{"formula": "amorphous SiO2 with 4.1 OH per nm²", "case": "WCl5 adsorbed on a full inhibitor layer of bis(dimethylamino)dimethylsilane (bound by SiMe2(NMe2)2 + H* → SiC4H12N* + C2H7N; 2.1 per nm²), less one molecule per cell,, 1.45 nm² cell", "xc": "r²SCAN+rVV10", "remark": "a better pose may have been missed; one patch of a glass that a learned potential made; the reference layer relaxed to a lower form; the slab has a lower form", "nearest-neighbour distance from the molecule's W to inhibitor N [Å]": 2.42, "W height of the precursor above the pristine layer's top heavy atom [Å]": 1.5, "net QTAIM (Bader) charge of the adsorbed species [e]": -0.16}